We ran HSE06 on r2SCAN geometries on an In atom (bonded to 5 O at 2.06 to 2.24 Å) in low-density amorphous InGaZnO4 (5.53 g/cm³) (non-defective cell, melt-quench realization 6) (remark: such values missed their lab check, which had only other elements; a learned potential made the glass) and found that its quadrupole coupling C_Q of ¹¹⁵In is 189 MHz.